Computed values

Calculations on Pb2CdSnTe4 (space group Cccm) with LAK (remark: doubtful: it includes the strain energy of another functional's geometry) yield a relative energy vs. I4/mmm ordering of -10.62 meV per atom.

Calculations on Ba4SbTe2I (space group Cmme, orthorhombic) with PBEsol (remark: doubtful: it relaxed to a cell whose proportions differ from the given one's by over 8%) yield a relative energy vs. I4/mmm ordering of 13.54 meV per atom.

Calculations on In4SiS3 (space group Pmmm, orthorhombic) with LDA (remark: doubtful: it includes the strain energy of another functional's geometry) yield a relative energy vs. I4/mmm ordering of 9.287 meV per atom.

With PBEsol, we obtain for Ca4BiTe2Br (space group Cmme, orthorhombic) a relative energy vs. I4/mmm ordering of 16.07 meV per atom.

With BEEF-vdW, we obtain for Mn3Co4Ge (space group Cmcm, orthorhombic) (remark: doubtful: it includes the strain energy of another functional's geometry) a relative energy vs. I4/mmm ordering of 2.683 meV per atom.

With BEEF-vdW, we obtain for Mg2Sc2Pd3Pt9 (space group Cm) (Cm order with 33% unlike pairs) (remark: doubtful: it includes the strain energy of another functional's geometry) a relative energy vs. I4/mmm ordering of 5.046 meV per atom.

Calculations on Ca4Zn2N2BiSb (space group P4/mmm, tetragonal) (P4/mmm order with 0% unlike pairs) with LDA (remark: doubtful: it includes the strain energy of another functional's geometry) yield a relative energy vs. I4/mmm ordering of -1.271 meV per atom.

With PET-OMat-S (machine-learned potential), we obtain for NbW2Al (space group P4/mmm) (P4/mmm order with 67% unlike pairs) a relative energy vs. I4/mmm ordering of -78.47 meV per atom.